Computed values

pristine cobalt (0001) substrate, surface Co atom (bonded to 9 Co, and to C and O of the adsorbate; 0.1 Å above the adsorbate-free surface's top heavy atom) beside intact adsorbed butanal, at a coverage of 1.19/nm²
functional: r2SCAN+rVV10
shortest Co–Co bond length: 2.41 Å
Co-Co bond length (max): 2.57 Å
Co(surface)-C(adsorbate) bond distance: 1.99 Å
Co(surface)-O(adsorbate) bond distance: 2.07 Å